DFT results

r²SCAN predicts that monoclinic Ga3ZnAg2 (C2/m, no. 12) has a field gradient Vzz (Zn) of -3.82 ×10²¹ V/m², a field gradient's asymmetry (Zn) of 0.10, a quadrupole coupling size (Zn) of 11.3 MHz and a highest NQR line (Zn) of 3.38 MHz.